DFT results

rhombohedral Sb (0001) surface, d_slab = 14.7 Å by LDA -> DOS near EF (about ±0.2 eV) 0.131 states/eV per atom
rock-salt CsCl, tellurium replacing chlorine (TeCl), substitution level 1/16 by revPBE+D3(BJ) -> net spin magnetisation per cell 1 μ_B, highest spin moment of any atom 0.962 μ_B
W2MoS6 (space group Cm), sheet, 1 layer by PBE+D3(BJ) -> conduction band minimum below the vacuum level 3.94 eV
Nb₃Al₈ (space group No. 12) by r2SCAN+rVV10 -> theoretical bandgap 0.00 eV